orthorhombic SiSO [I2_12_12_1] was studied in PBEsol (remark: doubtful: the cell and its end members may not have kept one structure), where its energy relative to the composition-weighted average of SiS2 and SiO2 in their I-42d forms equals 98.98 meV per atom.